the −1% strained diamond (111) surface with a mixed 1:1:1 F/H/NC termination was studied in LDA, where its grafting energy (ΔE_graft) equals 0.663 eV per site, its IE equals 8.84 eV and its surface electron affinity equals 4.69 eV.

Within r²SCAN, Y2CoGe2 (C2/m) is found to have a net magnetization of 0.10 μB/atom.